compound, space group, system, functional, remark, result
the reaction Mo(PF3)6* → Mo(PF3)5* + PF3* on Si-terminated tetragonal MoSi2(112) precovered with 3.6 I per nm², -, 1.65 nm² cell, harmonic transition-state theory on r2SCAN+rVV10//rev-vdW-DF2, "the same calculation in rev-vdW-DF2 missed its lab check on clean surfaces' barriers; the surface itself rearranges; only an estimate, as no saddle converged; may be too fast, as any rise to the separated fragments isn't counted", "log10 of the forward rate constant in s⁻¹ (200 °C) -20.8; log10 of the forward rate constant in s⁻¹ (300 °C) -15.4; log10 of the forward rate constant in s⁻¹ (400 °C) -11.6; log10 of the reaction probability per collision from the gas (300 °C, if the layer doesn't block it) -26.9"
cubic Cu, No. 225, "(111) cleavage with Sn replacing Cu atoms at the fracture plane, tin sheet concentration 6.03/nm², equivalent to 1 in every 3 primitive planar cells, neutral supercell, split at an interlayer distance of 2.06 Å", r2SCAN meta-GGA, -, traction (at a rigid opening of 2.2 Å) 2.03 GPa
w-AlN, -, "nitrogen self-interstitial complexed with the nitrogen self-interstitial, charge -1, spin 1/2, about C1 symmetry, nucleus: Al with 5 N at 1.93 to 2.04 Å, 2.04 Å from the atom with the most spin", HSE06 hybrid DFT, the isotropic part lacks core polarization, principal ²⁷Al hyperfine value (smallest in size) -0.53 MHz; principal ²⁷Al hyperfine value (middle in size) -11.8 MHz; principal ²⁷Al hyperfine value (largest in size) -12.1 MHz
"In-Ga-Zn oxide (amorphous, 3:1:1 metal atomic ratio)", -, "O atom (bonded to 4 In; 3.23 Å from the defect) at an O vacancy with one H 2.9 Å away (charge -1; as H on metal; the missing O was bonded to 2 In, 1 Ga and 1 Zn; the metals nearest to the vacant site are In at 1.4 Å, Ga at 1.7 Å, In at 2.5 Å, Zn at 2.5 Å and In at 3.6 Å)", r2SCAN meta-GGA, "such values missed their lab check; a learned potential made the glass; metals trap two of the electrons, and in HSE06 such forms are almost never as stable as charge +1", quadrupole coupling C_Q of ¹⁷O 4.96 MHz; field-gradient asymmetry η 0.33
diamond (C), -, "titanium on a lattice site, charge +1, spin 1/2, about C1 symmetry, nucleus: Ti with 12 C at 1.81 to 2.61 Å, part of the defect and with the most spin", PBEsol on HSE06 geometries, "transition-metal guests' couplings missed their lab check; the orbital term is left out, and may be large", axial ⁴⁷Ti hyperfine coupling b (A∥ = a + 2b) -4.25 MHz
an O vacancy near the interface of amorphous La2O3 on amorphous SiO2, -, "3.3 Å into the amorphous SiO2 from interface 1, at a site bonded to 2 Si, Fermi level at the VBM of amorphous La2O3, against O2 molecules", HISS, one site in one model; not checked against measurements, formation energy (charge +2) 4.17 eV; formation energy (charge +1) 5.64 eV; formation energy (charge 0) 6.43 eV; formation energy (charge -1) 11.25 eV
gaseous AuBr2, -, name: gold dibromide, binary-encounter-Bethe (BEB) theory on G0W0 levels//ωB97X-D3(BJ), not checked against measurements, total electron-impact ionization cross section at 70 eV 14.6 Å²; total electron-impact ionization cross section at 100 eV 13.9 Å²; total electron-impact ionization cross section at 200 eV 10.9 Å²; total electron-impact ionization cross section at 500 eV 6.32 Å²; total electron-impact ionization cross section at 1000 eV 3.81 Å²
"onefold-coordinated O dangling bond (one Si neighbour) near the interface of SiO2 on Si(001), model 3", -, "5.3 Å into the amorphous SiO2 from interface 1, total charge 0, reaction: O-H + H′2 → O-H′ + HH′", r2SCAN meta-GGA, one path at one site in one model; the same calculation in HSE06 missed its lab check, energy of the initial state relative to the neutral passivated site alone and H2 in the gas 0.12 eV; energy of the transition state relative to the neutral passivated site alone and H2 in the gas 2.88 eV